Computed values

When Zn3RhSe4 [P-43m] is calculated with DFT (r2SCAN), the density is 5.56 g/cm³ and the cohesive energy is 3.05 eV/atom. When the Ga2 Li1 Rh4 Sc1(01-15) surface [R-3m, No. 166] is calculated with DFT (r2SCAN), the surface energy is 1.85 J/m². When Ag1 Br6 Cs2 U1 [I4/m, No. 87] is calculated with r2SCAN+rVV10, the formation energy is -1.64 eV per atom. When As3 O15 Ta2 V1 [P-1, No. 2] is calculated with r2SCAN+D4, the bulk modulus is 74 GPa. When F6 Na1 Nb1 Rb2 [P21/c, No. 14] is calculated with DFT (r2SCAN) (remark: the magnetic order is undecided), the magnetic moment is 0.20 μB per atom. We ran DFT (r2SCAN) on the Ge2 Hf4 N3(10-10) surface [P-3m1, No. 164] and found that its surface energy is 1.48 J/m². We ran a learned potential on Al20 Li2 Mg1 [I4/mmm, No. 139] (pair: Al Li) and found that its cost of the cheapest exchange of two atoms by a learned potential, in cells that it relaxed and DFT didn't is -0.29 eV and its height of the lowest other order in the smallest cells, or in any if it lies clearly below the crystal, by a learned potential, in cells that it relaxed and DFT didn't is -8 meV per atom. We ran r2SCAN+rVV10 on As2 K2 Ti1 [Ibam, No. 72] and found that its magnetic moment is 0.00 μB per atom. We ran DFT (PBEsol) on Cs7 Ir6 La1 O21 [P63/mmc, No. 194] and found that its formation energy is -1.32 eV per atom. When Cu3 Hf5 In3 Pt2 Sn2 [Cm, No. 8] is calculated with DFT (r2SCAN), the magnetic moment is 0.00 μB per atom. We ran r2SCAN+rVV10 on K8Mg7InOF23 [P4mm] and found that its volume is 12.8 Å³ per atom. When the Fe1 Pd2 Sc6(11-20) surface [P-62m, No. 189] is calculated with DFT (r2SCAN), the surface energy is 1.22 J/m². When ZnRh2O4 [Fd-3m] is calculated with DD-RSH-CAM with spin-orbit coupling, the calculated excess of the least direct gap over the band gap by DD-RSH-CAM is 0.00 eV. When the pyrochlore La2Hf2O7(211) surface [Fd-3m, No. 227] (against: GaAs) is calculated with DFT (r2SCAN) (remark: a learned potential puts a cut that couldn't be used 0.46 J/m² lower), the semilocal ionisation energy is 5.62 eV and the semilocal electron affinity is 0.86 eV. We ran DFT (r2SCAN) on Zr5Al3C [P63/mcm] and found that its bulk modulus is 108 GPa. We ran DFT (PBEsol) on Ir18 Sn1 Ti17 [P4/mmm, No. 123] and found that its formation energy is -0.82 eV per atom.